When As substituting for Se in Hg2Zn2SeTe3 (R3m) (1 in 4) is calculated with DFT-LDA (remark: doubtful: it includes the strain energy of another functional's geometry), the substitutional energy is 1.2 eV. We ran GGA-PBEsol on a neutral Zn-on-Ir antisite in ZrIr2Zn (Fm-3m) (32-atom cell) and found that its density of electronic states g(E) within roughly 0.4 eV on either side of the Fermi level is 0.259 states/eV per atom. We ran rMS-RPBEl on the (100) face of LaO2 (P-1) (8.8 Å thick) and found that its density of electronic states g(E) within roughly 0.2 eV on either side of the Fermi level is 0.626 states/eV per atom. We ran r²SCAN+SOC on Cu2Ag2Ba2SeS3 (Cm) (remark: doubtful: the cell and its end members may not have kept one structure) and found that its energy of mixing ΔE_mix (reference states: BaAgCuSe2 and BaAgCuS2, both in space group Cmme) is 0.893 meV atom⁻¹. We ran rev-vdW-DF2 on a neutral vacant Ag site (site 1 of 3) in Ag5Pd6Mg (C2/m) (36-site supercell, all Δμ = 0 relative to the elemental phases) (remark: doubtful: it includes the strain energy of another functional's geometry) and found that its defect formation energy is 1.4 eV. We ran SevenNet-0 (machine-learned potential) on Cd on the Zn site (next to 3 Pt and 5 Zn) in Zn7Pt4Ca3 (P-1) (substituted fraction x = 1/14) and found that its substitutional energy is 0.3 eV. We ran DFT-LDA on Sc4As3Se (Pm-3m) and found that its V/N is 19 Å³ per atom. We ran r²SCAN on a neutral Ga interstitial in Ga3Hf5 (P6_3/mcm) (supercell of 32 atoms) and found that its density of electronic states g(E) within roughly 0.4 eV on either side of the Fermi level is 0.684 states/eV per atom. We ran r²SCAN+D4 on S on the Se site (next to 1 Se) in lanthanum diselenide (P2_1/c) (substituted fraction x = 1/16) and found that its substitutional energy is -0.2 eV. When the (100) face of In3CuSr (I4mm) (6.7 Å thick) is calculated with HSE, the electron work function is 3.7 eV. We ran r²SCAN+rVV10 on N on the O site (next to 2 Ni and 1 Te) in NiTeO4 (P2_1/c) (substituted fraction x = 1/24) and found that its net spin magnetization integrated over the cell is 1 μ_B and its maximum local spin moment is 1.705 μ_B. We ran r²SCAN on a neutral vacant As site (site 1 of 7) in Al5In3PAs7 (R3m) (48-site supercell, all Δμ = 0 relative to the elemental phases) and found that its defect formation energy is 4.6 eV. When Al2Zn2Pd3 (R-3m) is calculated with GGA-PBEsol, the V/N is 15 Å³ per atom. We ran GGA-PBEsol on a neutral vacant Fe site (site 3 of 5) in Co3Fe5B8 (Pm) (32-site supercell, all Δμ = 0 relative to the elemental phases) and found that its defect formation energy is 1.8 eV. When Ge on the Sn site in Sn2YCa (P4/mmm) (substituted fraction x = 1/16) is calculated with HSE, the substitutional energy is 0.3 eV. We ran r²SCAN+rVV10 on Heusler PbPd2Sc and found that its calculated band gap is 0.0 eV.